DFT results

| Formula | Symmetry | Case | Functional | Remark | Isotropic hyperfine coupling constant a$_{iso}$ for ¹¹⁵In [MHz] | Anisotropic ¹¹⁵In hyperfine interaction constant b (A∥ = a + 2b) [MHz] |
|---|---|---|---|---|---|---|
| bixbyite indium oxide | #206 | substitutional cobalt impurity at the indium site, charge -1, spin 3/2, on the In site with 6 O at a mean 2.19 Å, about C2 symmetry, nucleus: In with 6 O at 2.11 to 2.25 Å, 3.83 Å from the atom with the most spin, mean of 2 alike | r2SCAN on HSE06 geometries | rough, as it's sensitive to the k-mesh; the isotropic part lacks core polarization | 11.5 | 0.57 |